Formula; Symmetry; Case; Functional; Remark; Result; measured
3C-SiC; -; Zr-on-C substitution; G₀W₀@r2SCAN + r2SCAN relaxation energies; "less sure for a partly filled d or f shell; a charge may not be stable; an unsure finite-size correction; not converged with the cell's size; not checked against measurements"; transition level above valence band (+4/+3) 0.16 eV; -
ferroelectric LiNbO₃; R3c; Zn-on-Nb substitution; DFT-HSE06; the host's gap is unsure; "transition level above valence band (+2/+1) 1.63 eV; transition level below conduction band (+2/+1) 3.60 eV; transition level above valence band (+1/-3) 1.87 eV; transition level below conduction band (+1/-3) 3.36 eV"; -
wurtzite AlN; P63mc; B on N's site; G₀W₀@r2SCAN + r2SCAN relaxation energies; "an unsure finite-size correction; the host's gap may be too narrow; not converged with the cell's size; not checked against measurements"; transition level above valence band (+4/+3) 1.49 eV; -
As substituting for S in free-standing monolayer 1T-HfS₂; -; -; r2SCAN+rVV10 + SOC; such values missed their lab check; "transition level above valence band (+2/+1) 0.11 eV; transition level below conduction band (+2/+1) 1.45 eV; transition level relative to the vacuum level (+2/+1) -6.53 eV; transition level above valence band (+1/0) 0.28 eV; transition level below conduction band (+1/0) 1.28 eV; transition level relative to the vacuum level (+1/0) -6.36 eV"; -
Si; -; complex of a substitutional Zn atom and Ni at an interstitial site, spin magnetic moments of 2 and 1 μB in charge states 0 and -1, respectively; HISS; "the spin is unsure; this method missed its lab check"; "transition level above valence band (0/-1) 0.69 eV; transition level below conduction band (0/-1) 0.73 eV"; -
rutile TiO₂; P4₂/mnm; C-on-Ti substitution; r2SCAN with HSE06 band edges; "the host's gap is unsure; the carriers probably lie mostly on the host's atoms"; "transition level above valence band (+4/0) 0.68 eV; transition level below conduction band (+4/0) 2.70 eV"; -
2H-MoS2; P63/mmc; vanadium (V, which isn't a vacancy) on Mo's site; DD-RSH-CAM; "less sure for a partly filled d or f shell; this method missed its lab check"; "transition level above valence band (0/-1) 0.23 eV; transition level below conduction band (0/-1) 1.24 eV"; -
free-standing GaS monolayer with an H adatom; -; -; r2SCAN+rVV10; "the same atoms are lower as another defect; one charge is never the lowest in HSE06 (negative U); such values missed their lab check"; "transition level above valence band (+1/0) 1.78 eV; transition level below conduction band (+1/0) 1.03 eV; transition level relative to the vacuum level (+1/0) -4.71 eV; transition level above valence band (0/-1) 1.82 eV; transition level below conduction band (0/-1) 0.99 eV; transition level relative to the vacuum level (0/-1) -4.67 eV"; -
B-Ta2O5; C2/c; Al on Ta's site; G₀W₀@r2SCAN + r2SCAN relaxation energies; "the host's gap is unsure; the carriers probably lie mostly on the host's atoms; not converged with the cell's size; not checked against measurements"; "transition level above valence band (0/-1) 1.25 eV; transition level above valence band (-1/-2) 0.85 eV"; -
wurtzite BeO; -; Ge-on-Be substitution; DD-RSH-CAM; "not converged with the cell's size; the host's gap may be too wide"; "transition level above valence band (-2/-4) 9.70 eV; transition level below conduction band (-2/-4) 1.97 eV"; -
Cd on Ga's site in free-standing monolayer GaSe; -; -; rev-vdW-DF2; such values missed their lab check; "transition level above valence band (+1/0) -0.06 eV; transition level below conduction band (+1/0) 1.93 eV; transition level relative to the vacuum level (+1/0) -6.08 eV; transition level above valence band (0/-1) 0.71 eV; transition level below conduction band (0/-1) 1.16 eV; transition level relative to the vacuum level (0/-1) -5.31 eV"; -
zinc-blende CdS; -; P-on-S substitution; DFT-HSE06; "a charge may not be stable; not checked against measurements"; "transition level above valence band (+2/+1) 0.43 eV; transition level below conduction band (+2/+1) 1.68 eV; transition level above valence band (+1/0) 0.61 eV; transition level below conduction band (+1/0) 1.50 eV; transition level above valence band (0/-1) 0.83 eV; transition level below conduction band (0/-1) 1.28 eV"; CdS (P63mc): defect level above the valence band = 120 meV (for P, acceptor, shallower of two levels), defect level above the valence band = 600 meV (for P, acceptor)